Task: estimate the HSE06 on r2SCAN geometries result for a Zn atom (bonded to 4 O; 3.71 Å from the defect) at interstitial H (charge -1; as a hydroxyl; nearest metals Zn at 2.3 Å, Zn at 2.5 Å, In at 2.7 Å, In at 2.9 Å and In at 2.9 Å) in amorphous In-Zn-O with In:Zn = 2:1 (remark: such values missed their lab check; a learned potential made the glass; it may ionize in a larger cell; metals trap two of the electrons, and in HSE06 such forms are almost never as stable as charge +1; includes a lasting rearrangement of the glass; the sign means little, as η is near 1).
Answer: ⁶⁷Zn quadrupole coupling C_Q (eQV_zz/h) -22.3 MHz

Q: What does scalar-relativistic MP2 give for a neutral Co atom interacting with a neutral W atom in vacuum (lowest electronic state found, head-on collision, vs. center-of-mass energy) (remark: not checked against measurements)?
A: The internuclear separation at closest approach for E = 300 eV is 0.844 angstrom.

Q: What does optB88-vdW//rev-vdW-DF2 give for the reaction Rh(Me-amd)(CO)* → Rh(Me-amd)* + CO* on Al/Rh-terminated RhAl(110) (Me-amd: N,N'-dimethylacetamidinate) (remark: the same calculation in rev-vdW-DF2 missed its lab check)?
A: The activation energy (Ea) relative to the adsorbed reactant state is 0.81 eV.

Q: What does HSE06 on r2SCAN geometries give for a Ga atom (bonded to 4 O; to 5 O without the defect; 3.77 Å from the defect) at interstitial H (charge -1; as H on metal; nearest metals Zn at 1.6 Å, Zn at 1.6 Å, Zn at 2.6 Å, Zn at 2.8 Å and Zn at 3.5 Å) in amorphous Ga-Zn-O with Ga:Zn = 1:2 (remark: such values missed their lab check; a learned potential made the glass; usually not the lowest form at this charge; includes a lasting rearrangement of the glass)?
A: The ⁷¹Ga NMR quadrupolar coupling parameter C_Q is -15.7 MHz.

Q: What does B2GP-PLYP-D3(BJ)//ωB97X-D3(BJ) give for the gas-phase dissociative electron attachment e⁻ + LaOF → LaF + O⁻ (remark: not checked against measurements)?
A: The thermochemical threshold Eth(0 K) is 5.89 eV.

Task: estimate the HSE06 + Boltzmann transport with a constant mean free path result for CaCu4Al8 (No. 139) (cell and coordinates from the r²SCAN meta-GGA) (remark: the same calculation in r2SCAN missed its lab check).
Answer: ordinary RH at 295 K (H ∥ a, low-field limit, negative if electron-like) 5.13 ×10⁻¹⁰ m³/C, ordinary weak-field Hall coefficient at 295 K with the field along the c axis (negative for electron-like carriers) -0.769 ×10⁻¹⁰ m³/C and directional mean of the ordinary Hall coefficient for ωcτ ≪ 1 at 295 K (RH < 0 for electrons) 3.17 ×10⁻¹⁰ m³/C

Task: estimate the ωB97X-D3(BJ) result for gaseous GaFBr⁻ (singlet, anion of: bromofluorogallium).
Answer: Hirshfeld charge of the gallium atom -0.05 e, Hirshfeld charge of the fluorine atom -0.44 e and Hirshfeld charge of the bromine atom -0.52 e

Task: estimate the r2SCAN meta-GGA result for a metal with a share of the trapped electrons at an O vacancy (charge 0) in amorphous In-Ga-Zn oxide (In:Ga:Zn = 2:3:1) (remark: such values missed their lab check, which had only other elements; a learned potential made the glass; some sites may ionize in a larger cell).
Answer: mean abs(C_Q) of ¹¹⁵In over 5 sites where the atom is In 251 MHz, minimum magnitude of the ¹¹⁵In quadrupolar coupling constant C_Q over 5 In sites 98 MHz, maximum magnitude of the ¹¹⁵In quadrupolar coupling constant C_Q over 5 In sites 339 MHz and 1σ scatter of absolute ¹¹⁵In C_Q values over 5 sites occupied by In 91 MHz